* kotulskite (PdTe), shear strain of +0.75% between the [1-100] and [0001] directions: r²SCAN softest optical mode frequency at q = 0 (negative if unstable) 73.91 1/cm
* Mg6Pb2Se7S in Cm, #8: HSE06 atomic volume 22.4 Å^3/atom
* HfW2S8 in P-3m1: LDA calculated direct gap Eg,dir 0.610 eV
* NiZr2Si3 in P63/mmc, #194: r²SCAN mass per unit volume 6.172 g/cc, mean nearest-neighbour distance 2.605 Å, cell parameter a 5.058 Å, c 7.902 Å, mean bond length between the Ni site and its 6 nearest neighbours 2.461 Å